Relaxed structures from a DFT study of Al(CH3) adsorbed on Al-terminated D023-ZrAl3(110)

They can include metastable forms and reference structures, such as a clean host or a free molecule. Learned potentials proposed many of the starting structures, and made any amorphous part.

A slab (Al67CH3Zr18), relaxed in rev-vdW-DF2 with the first 48 atoms held:
89
Lattice="12.1265 0 0 -0.2084 12.1247 0 0 0 25" pbc="T T F"
Al 6.063 0 6
Al 0.993 1.01 6
Al 8.05 2.021 6
Al 2.979 3.031 6
Al 10.036 4.042 6
Al 4.966 5.052 6
Al -0.104 6.062 6
Al 6.952 7.073 6
Al 1.882 8.083 6
Al 8.938 9.094 6
Al 3.869 10.104 6
Al 10.925 11.114 6
Al 3.529 0.505 7.417
Zr 10.662 1.439 7.417
Zr 5.437 2.602 7.417
Al 0.444 3.537 7.417
Al 7.502 4.546 7.417
Zr 2.508 5.481 7.417
Zr 9.41 6.644 7.417
Al 4.416 7.579 7.417
Al 11.474 8.588 7.417
Zr 6.481 9.523 7.417
Zr 1.256 10.685 7.417
Al 8.389 11.62 7.417
Al 6.063 0 8.834
Al 0.993 1.01 8.834
Al 8.05 2.021 8.834
Al 2.979 3.031 8.834
Al 10.036 4.042 8.834
Al 4.966 5.052 8.834
Al -0.104 6.062 8.834
Al 6.952 7.073 8.834
Al 1.882 8.083 8.834
Al 8.938 9.094 8.834
Al 3.869 10.104 8.834
Al 10.925 11.114 8.834
Zr 3.451 0.581 10.25
Al 10.584 1.516 10.25
Al 5.515 2.525 10.25
Zr 0.522 3.46 10.25
Zr 7.423 4.623 10.25
Al 2.43 5.558 10.25
Al 9.488 6.567 10.25
Zr 4.495 7.502 10.25
Zr 11.396 8.665 10.25
Al 6.403 9.599 10.25
Al 1.334 10.608 10.25
Zr 8.467 11.543 10.25
Al 8.047 2.017 11.587
Al 10.038 4.04 11.588
Al -0.103 6.06 11.588
Al 1.885 8.085 11.587
Al 3.872 10.115 11.59
Al 5.844 12.121 11.59
Al 1.004 1.024 11.722
Al 2.966 3.019 11.723
Al 4.979 5.062 11.716
Al 6.939 7.052 11.74
Al 8.958 9.107 11.739
Al 10.914 11.101 11.716
Zr 6.459 9.544 13.043
Zr 10.654 1.447 13.056
Zr 5.445 2.599 13.061
Zr 2.501 5.489 13.057
Zr 9.416 6.638 13.066
Zr 1.258 10.678 13.061
Al 4.47 7.506 13.34
Al 8.462 11.568 13.34
Al 3.47 0.563 13.418
Al 0.508 3.474 13.41
Al 7.451 4.586 13.37
Al 11.431 8.639 13.375
Al 6.07 0.053 14.24
Al 8.058 2.025 14.246
Al 10.041 4.04 14.246
Al -0.102 6.058 14.245
Al 1.876 8.074 14.246
Al 3.811 10.099 14.239
Al 0.997 1.021 14.55
Al 2.969 3.027 14.551
Al 4.992 5.074 14.557
Al 6.985 7.016 14.586
Al 8.987 9.064 14.586
Al 10.902 11.089 14.557
Al 6.321 9.622 15.734
C 6.155 9.753 17.689
H 5.117 9.563 18.004
H 6.432 10.76 18.036
H 6.804 9.026 18.198

A slab (Al67CH3Zr18), relaxed in rev-vdW-DF2 with the first 48 atoms held:
89
Lattice="12.1265 0 0 -0.2084 12.1247 0 0 0 25" pbc="T T F"
Al 6.063 0 6
Al 0.993 1.01 6
Al 8.05 2.021 6
Al 2.979 3.031 6
Al 10.036 4.042 6
Al 4.966 5.052 6
Al -0.104 6.062 6
Al 6.952 7.073 6
Al 1.882 8.083 6
Al 8.938 9.094 6
Al 3.869 10.104 6
Al 10.925 11.114 6
Al 3.529 0.505 7.417
Zr 10.662 1.439 7.417
Zr 5.437 2.602 7.417
Al 0.444 3.537 7.417
Al 7.502 4.546 7.417
Zr 2.508 5.481 7.417
Zr 9.41 6.644 7.417
Al 4.416 7.579 7.417
Al 11.474 8.588 7.417
Zr 6.481 9.523 7.417
Zr 1.256 10.685 7.417
Al 8.389 11.62 7.417
Al 6.063 0 8.834
Al 0.993 1.01 8.834
Al 8.05 2.021 8.834
Al 2.979 3.031 8.834
Al 10.036 4.042 8.834
Al 4.966 5.052 8.834
Al -0.104 6.062 8.834
Al 6.952 7.073 8.834
Al 1.882 8.083 8.834
Al 8.938 9.094 8.834
Al 3.869 10.104 8.834
Al 10.925 11.114 8.834
Zr 3.451 0.581 10.25
Al 10.584 1.516 10.25
Al 5.515 2.525 10.25
Zr 0.522 3.46 10.25
Zr 7.423 4.623 10.25
Al 2.43 5.558 10.25
Al 9.488 6.567 10.25
Zr 4.495 7.502 10.25
Zr 11.396 8.665 10.25
Al 6.403 9.599 10.25
Al 1.334 10.608 10.25
Zr 8.467 11.543 10.25
Al 8.048 2.023 11.588
Al 10.034 4.043 11.588
Al -0.101 6.066 11.587
Al 1.893 8.087 11.591
Al 3.865 10.093 11.591
Al 5.851 12.122 11.587
Al 1.006 1.031 11.739
Al 2.966 3.021 11.716
Al 4.979 5.063 11.722
Al 6.941 7.059 11.722
Al 8.949 9.107 11.716
Al 10.905 11.101 11.739
Zr 1.278 10.664 13.043
Zr 10.656 1.446 13.066
Zr 5.444 2.594 13.057
Zr 2.501 5.484 13.061
Zr 9.418 6.637 13.056
Zr 6.478 9.53 13.061
Al 3.475 0.577 13.341
Al 11.401 8.64 13.34
Al 0.495 3.496 13.372
Al 7.438 4.609 13.41
Al 4.476 7.52 13.418
Al 8.432 11.569 13.373
Al 6.069 0.008 14.246
Al 8.048 2.025 14.245
Al 10.031 4.043 14.245
Al 12.014 6.058 14.246
Al 1.877 8.029 14.24
Al 3.924 10.11 14.24
Al 0.962 1.063 14.585
Al 2.954 3.009 14.556
Al 4.976 5.056 14.55
Al 6.949 7.062 14.55
Al 8.961 9.119 14.557
Al 10.874 11.144 14.585
Al 1.394 10.566 15.734
C 1.55 10.432 17.69
H 1.347 9.404 18.028
H 2.567 10.697 18.017
H 0.842 11.104 18.196

A slab (Al67CH3Zr18), relaxed in rev-vdW-DF2 with the first 48 atoms held:
89
Lattice="12.1265 0 0 -0.2084 12.1247 0 0 0 25" pbc="T T F"
Al 6.063 0 6
Al 0.993 1.01 6
Al 8.05 2.021 6
Al 2.979 3.031 6
Al 10.036 4.042 6
Al 4.966 5.052 6
Al -0.104 6.062 6
Al 6.952 7.073 6
Al 1.882 8.083 6
Al 8.938 9.094 6
Al 3.869 10.104 6
Al 10.925 11.114 6
Al 3.529 0.505 7.417
Zr 10.662 1.439 7.417
Zr 5.437 2.602 7.417
Al 0.444 3.537 7.417
Al 7.502 4.546 7.417
Zr 2.508 5.481 7.417
Zr 9.41 6.644 7.417
Al 4.416 7.579 7.417
Al 11.474 8.588 7.417
Zr 6.481 9.523 7.417
Zr 1.256 10.685 7.417
Al 8.389 11.62 7.417
Al 6.063 0 8.834
Al 0.993 1.01 8.834
Al 8.05 2.021 8.834
Al 2.979 3.031 8.834
Al 10.036 4.042 8.834
Al 4.966 5.052 8.834
Al -0.104 6.062 8.834
Al 6.952 7.073 8.834
Al 1.882 8.083 8.834
Al 8.938 9.094 8.834
Al 3.869 10.104 8.834
Al 10.925 11.114 8.834
Zr 3.451 0.581 10.25
Al 10.584 1.516 10.25
Al 5.515 2.525 10.25
Zr 0.522 3.46 10.25
Zr 7.423 4.623 10.25
Al 2.43 5.558 10.25
Al 9.488 6.567 10.25
Zr 4.495 7.502 10.25
Zr 11.396 8.665 10.25
Al 6.403 9.599 10.25
Al 1.334 10.608 10.25
Zr 8.467 11.543 10.25
Al 6.078 0.002 11.596
Al 8.044 2.027 11.59
Al 10.035 4.041 11.589
Al -0.104 6.063 11.589
Al 1.876 8.089 11.59
Al 3.867 10.089 11.597
Al 1.006 1.024 11.727
Al 2.966 3.018 11.727
Al 4.984 5.051 11.731
Al 6.939 7.054 11.725
Al 8.957 9.107 11.725
Al 10.926 11.096 11.731
Al 3.578 0.456 12.983
Zr 10.659 1.443 13.059
Zr 5.43 2.569 13.11
Zr 2.505 5.483 13.059
Zr 9.425 6.629 13.052
Zr 6.476 9.527 13.056
Zr 1.288 10.692 13.109
Al 0.501 3.48 13.37
Al 7.434 4.597 13.424
Al 4.493 7.497 13.403
Al 11.422 8.653 13.424
Al 8.472 11.545 13.403
Al 8.068 2.01 14.245
Al 10.039 4.043 14.244
Al 12.021 6.058 14.244
Al 1.893 8.065 14.245
Al 3.912 10.054 14.268
Al 5.906 12.082 14.266
Al 6.955 7.058 14.545
Al 8.953 9.091 14.545
Al 0.935 1.042 14.599
Al 2.947 3.086 14.599
Al 4.971 5.077 14.564
Al 10.899 11.108 14.563
Al 3.417 0.609 15.538
C 3.885 0.134 17.403
H 4.971 0.19 17.572
H 3.341 11.238 17.64
H 3.388 0.834 18.092

A slab (Al67CH3Zr18), relaxed in rev-vdW-DF2 with the first 48 atoms held:
89
Lattice="12.1265 0 0 -0.2084 12.1247 0 0 0 25" pbc="T T F"
Al 6.063 0 6
Al 0.993 1.01 6
Al 8.05 2.021 6
Al 2.979 3.031 6
Al 10.036 4.042 6
Al 4.966 5.052 6
Al -0.104 6.062 6
Al 6.952 7.073 6
Al 1.882 8.083 6
Al 8.938 9.094 6
Al 3.869 10.104 6
Al 10.925 11.114 6
Al 3.529 0.505 7.417
Zr 10.662 1.439 7.417
Zr 5.437 2.602 7.417
Al 0.444 3.537 7.417
Al 7.502 4.546 7.417
Zr 2.508 5.481 7.417
Zr 9.41 6.644 7.417
Al 4.416 7.579 7.417
Al 11.474 8.588 7.417
Zr 6.481 9.523 7.417
Zr 1.256 10.685 7.417
Al 8.389 11.62 7.417
Al 6.063 0 8.834
Al 0.993 1.01 8.834
Al 8.05 2.021 8.834
Al 2.979 3.031 8.834
Al 10.036 4.042 8.834
Al 4.966 5.052 8.834
Al -0.104 6.062 8.834
Al 6.952 7.073 8.834
Al 1.882 8.083 8.834
Al 8.938 9.094 8.834
Al 3.869 10.104 8.834
Al 10.925 11.114 8.834
Zr 3.451 0.581 10.25
Al 10.584 1.516 10.25
Al 5.515 2.525 10.25
Zr 0.522 3.46 10.25
Zr 7.423 4.623 10.25
Al 2.43 5.558 10.25
Al 9.488 6.567 10.25
Zr 4.495 7.502 10.25
Zr 11.396 8.665 10.25
Al 6.403 9.599 10.25
Al 1.334 10.608 10.25
Zr 8.467 11.543 10.25
Al 6.063 0 11.589
Al 8.05 2.022 11.589
Al 10.03 4.047 11.59
Al 12.021 6.048 11.596
Al 1.897 8.085 11.597
Al 3.863 10.11 11.59
Al 1.011 1.01 11.73
Al 2.967 3.012 11.725
Al 4.985 5.065 11.725
Al 6.953 7.055 11.731
Al 8.952 9.107 11.727
Al 10.912 11.101 11.727
Al 11.523 8.541 12.983
Zr 10.659 1.441 13.06
Zr 5.452 2.587 13.052
Zr 2.503 5.485 13.056
Zr 9.442 6.651 13.11
Zr 6.478 9.526 13.059
Zr 1.25 10.653 13.109
Al 3.462 0.555 13.424
Al 0.52 3.455 13.404
Al 7.45 4.612 13.424
Al 4.499 7.503 13.403
Al 8.447 11.563 13.369
Al 6.067 0.001 14.244
Al 8.048 2.017 14.244
Al 10.047 4.023 14.245
Al 3.887 10.093 14.245
Al -0.061 6.012 14.267
Al 1.932 8.04 14.268
Al 2.982 3.017 14.545
Al 4.98 5.05 14.545
Al 0.999 1.035 14.564
Al 6.926 7.066 14.563
Al 8.878 9.125 14.599
Al 10.892 11.167 14.598
Al 11.357 8.686 15.538
C 11.836 8.228 17.405
H 11.742 7.147 17.587
H 0.743 8.53 17.629
H 11.159 8.757 18.093
